At the LDA level, (Ca, Hf) co-substituted perovskite SrTiO3 (4 Ca on Sr sites and 4 Hf on Ti sites per 8 formula units) (one SQS realization, zero-stress geometry, s.g. P1, a ≤ b ≤ c in pseudocubic notation) (remark: not checked against measurements; the perovskite cell's tilts and polarity may come from its cation order) shows an average cation–anion–cation bond angle between linked octahedra of 154.6 degrees and a maximum lattice angle deviation from 90° of 0.7 degrees.

At the r2SCAN+rVV10 level, (Bi, Sc) co-substituted perovskite CaTiO3 (4 Bi on Ca sites and 4 Sc on Ti sites per 8 formula units) (one SQS realization, cell and ions fully relaxed at 0 GPa, Cc, axes apc ≤ bpc ≤ cpc) (remark: not checked against measurements; the perovskite cell's tilts and polarity may come from its cation order) shows an average cation–anion–cation bond angle between linked octahedra of 151.8 degrees and a maximum lattice angle deviation from 90° of 0.5 degrees.

According to PBEsol, Cd-substituted perovskite CaTiO3 (1 Cd on Ca sites per 8 formula units) (zero-stress geometry, space group Pm, pseudocubic axes labelled so that a ≤ b ≤ c) (remark: not checked against measurements; the perovskite cell's tilts and polarity may come from its cation order) has an average cation–anion–cation bond angle between linked octahedra of 152.9 degrees and a maximum lattice angle deviation from 90° of 1.1 degrees.